Simulation summary

Within LC-ωPBE, Na8SeS3 [Pm-3m] is found to have a calculated band-gap energy of 8.2 eV.

NbW3Ru2C3 [P3m1] was studied in WC, where its density of states N(E) averaged over approximately EF ± 0.2 eV equals 0.643 states/eV per atom.

Within DFT (PBEsol), CsBaSb [P4/nmm] is found to have a lowest zone-center optical phonon frequency (negative if imaginary) of 23.47 cm-1.

Within PET-OMat-S+D3(BJ) (machine-learned potential), BFCl2 [Cmcm] (at 6 GPa) is found to have a V/N of 16 Å³/atom.

Within MACE-MPA-0 (machine-learned potential), BaSrMg4 [F-43m] is found to have a lowest zone-center optical phonon frequency (negative if imaginary) of 79.74 cm-1.

B19 MoRh (+1.5% shear strain between [100] and [001]) was studied in PET-MAD-S 1.6 (machine-learned potential) (remark: without LO-TO splitting), where its top zone-centre optical mode equals 219 cm-1.

La2NdYPd4 [Cm] was studied in DFT (PBEsol), where its density of states N(E) averaged over approximately EF ± 0.4 eV equals 1.353 states/eV per atom, its spin polarization near the Fermi level equals 50.57 % and its largest atomic spin magnetic moment equals 3.121 μ_B.

CaZnGa2Al [I-4m2] (+3% biaxial strain in the (001) plane) was studied in HISS, where its density of states N(E) averaged over approximately EF ± 0.2 eV equals 0.189 states/eV per atom and its direction-averaged in-plane stress σip (positive for tension) equals 3.972 GPa.

Within r2SCAN meta-GGA, iron cyanamide [R-3m] is found to have an E_f of 0.0 eV atom⁻¹.

TaTe2H [R3m] was studied in rev-vdW-DF2, where its E_f equals -0.4 eV atom⁻¹.

Y5RuAl4 [P4/mmm] was studied in DFT (PBEsol), where its bulk resistivity at room temperature equals 31 uOhm cm.

BeCN2 [I-4m2] was studied in PET-OMat-S (machine-learned potential), where its lowest zone-center optical phonon frequency (negative if imaginary) equals 356.9 cm-1, its lattice thermal conductivity at room temperature, averaged over x, y and z equals 50.82 W m-1 K-1, its κL (⊥ c, 300 K) equals 56.20 W m-1 K-1, its c-axis κ_lat at room temperature equals 40.07 W m-1 K-1 and its isotopically pure lattice thermal conductivity κ_pure at room temperature, averaged over x, y and z equals 50.94 W m-1 K-1.